CoNiAg2Al6 (space group Amm2) by PET-OMat-S (machine-learned potential) (remark: without LO-TO splitting) => top zone-centre optical mode 346 cm⁻¹
La2FeIr4Si3 (space group P-4m2) by optB86b-vdW (remark: not the ground state) => total magnetic moment per atom 0.21 Bohr magnetons per atom
GaHgCsF6 (space group P312), +1.5% shear strain between [11-20] and [1-100] by r2SCAN => energy relative to the unstrained structure 0.098 meV atom⁻¹, shear stress 0.106 GPa
Zn3BeS3Se (space group Cm) by N12 => cell volume per atom 18.5 Å³ per atom
C6H8N2O2 (space group P2_1/c), at 4 GPa by r2SCAN+D3(BJ) => electron effective mass 2.25 m0
GeO2 (space group I4_1/amd) by SevenNet-l3i5 (machine-learned potential) => structural energy difference relative to the C2/m form 30.74 meV atom⁻¹
GaRu3 (space group Fm-3m) by vdW-DF-cx => total magnetic moment per atom 0.33 Bohr magnetons per atom
PbOsTi (space group Cmcm) by PBEsol+DMFT => maximum long-time d-shell magnetic moment in the paramagnetic phase 0.160 μB, maximum equal-time d-shell moment 1.576 μB, quasiparticle mass renormalization 1.138